Q: What does r2SCAN give for GaZrSbO6 (space group P42nm) (at 300 K)?
A: The lattice thermal conductivity (kL) is 11 W m-1 K-1, the κ_lat without phonon-isotope scattering is 11 W m-1 K-1, the lattice contribution to the thermal conductivity with 100 nm grains is 6.8 W m-1 K-1, the lattice thermal diffusivity is 3.9 mm²/s, the constant-volume heat capacity is 2.69 MJ/(m³ K) and the Cv-weighted anharmonic phonon linewidth as % of frequency is 1.8.